Computed values

Calculations on a free pair of neutral magnesium and germanium atoms (lowest-energy state found, zero impact parameter, as a function of c.m. collision energy) with scalar-relativistic MP2 (remark: not checked against measurements) yield a distance of closest approach (at 1000 eV) of 0.4557 Å and a distance of closest approach (at 3000 eV) of 0.3018 Å.

Calculations on a free pair of neutral fluorine and rubidium atoms (lowest-energy state found, zero impact parameter, as a function of c.m. collision energy) with scalar-relativistic ωB97M-V (remark: not checked against measurements) yield a distance of closest approach (at 1000 eV) of 0.4398 Å and a distance of closest approach (at 3000 eV) of 0.287 Å.

Calculations on a free pair of neutral magnesium and gallium atoms (lowest-energy state found, zero impact parameter, as a function of c.m. collision energy) with scalar-relativistic PBE0 (remark: not checked against measurements) yield a distance of closest approach (at 1000 eV) of 0.4507 Å and a distance of closest approach (at 3000 eV) of 0.2981 Å.

Calculations on an isolated pair of neutral He and Cr atoms (lowest electronic state found, head-on collision, by centre-of-mass energy) with scalar-relativistic r2SCAN (remark: not checked against measurements) yield a distance of closest approach (at 1000 eV) of 0.2158 Å and a distance of closest approach (at 3000 eV) of 0.1133 Å.

Calculations on an isolated pair of neutral Se and Pt atoms (lowest electronic state found, head-on collision, by centre-of-mass energy) with scalar-relativistic PBE0 (remark: not checked against measurements; lacks spin-orbit coupling, which matters here) yield a distance of closest approach (at 1 eV) of 1.738 Å, a distance of closest approach (at 3 eV) of 1.684 Å, a distance of closest approach (at 10 eV) of 1.563 Å, a distance of closest approach (at 30 eV) of 1.389 Å and a distance of closest approach (at 100 eV) of 1.154 Å.

Calculations on an isolated pair of neutral He and Tl atoms (lowest electronic state found, head-on collision, by centre-of-mass energy) with scalar-relativistic Hartree-Fock (remark: not checked against measurements) yield a distance of closest approach (at 300 eV) of 0.4907 Å, a distance of closest approach (at 1000 eV) of 0.3107 Å and a distance of closest approach (at 3000 eV) of 0.1883 Å.

Calculations on an isolated pair of neutral In and La atoms (lowest electronic state found, head-on collision, by centre-of-mass energy) with scalar-relativistic PBE0 (remark: not checked against measurements) yield a distance of closest approach (at 1000 eV) of 0.735 Å and a distance of closest approach (at 3000 eV) of 0.531 Å.

Calculations on a free pair of neutral rhodium and hafnium atoms (lowest-energy state found, zero impact parameter, as a function of c.m. collision energy) with scalar-relativistic CCSD(T) (remark: not checked against measurements; lacks spin-orbit coupling, which matters here) yield a distance of closest approach (at 1 eV) of 1.657 Å, a distance of closest approach (at 3 eV) of 1.616 Å, a distance of closest approach (at 10 eV) of 1.515 Å and a distance of closest approach (at 30 eV) of 1.362 Å.

With scalar-relativistic ωB97M-V, we obtain for an isolated pair of neutral C and S atoms (lowest electronic state found, head-on collision, by centre-of-mass energy) (remark: not checked against measurements; the basis may hold a barely bound electron too tightly) a distance of closest approach (at 3000 eV) of 0.1728 Å.

With scalar-relativistic r2SCAN, we obtain for a pair of neutral Cs atoms in vacuum (lowest-energy state found, zero impact parameter, as a function of c.m. collision energy) (remark: not checked against measurements) a distance of closest approach (at 1 eV) of 3.005 Å, a distance of closest approach (at 3 eV) of 2.589 Å, a distance of closest approach (at 10 eV) of 2.169 Å, a distance of closest approach (at 30 eV) of 1.798 Å, a distance of closest approach (at 100 eV) of 1.392 Å and a distance of closest approach (at 300 eV) of 1.051 Å.

With scalar-relativistic PBE0, we obtain for a free pair of neutral potassium and strontium atoms (lowest-energy state found, zero impact parameter, as a function of c.m. collision energy) (remark: not checked against measurements) a distance of closest approach (at 1 eV) of 2.954 Å, a distance of closest approach (at 3 eV) of 2.330 Å, a distance of closest approach (at 10 eV) of 1.831 Å, a distance of closest approach (at 30 eV) of 1.461 Å, a distance of closest approach (at 100 eV) of 1.098 Å and a distance of closest approach (at 300 eV) of 0.815 Å.

With scalar-relativistic ωB97M-V, we obtain for a free pair of neutral sodium and cadmium atoms (lowest-energy state found, zero impact parameter, as a function of c.m. collision energy) (remark: not checked against measurements) a distance of closest approach (at 1 eV) of 2.274 Å, a distance of closest approach (at 3 eV) of 1.940 Å, a distance of closest approach (at 10 eV) of 1.566 Å, a distance of closest approach (at 30 eV) of 1.271 Å, a distance of closest approach (at 100 eV) of 0.992 Å and a distance of closest approach (at 300 eV) of 0.735 Å.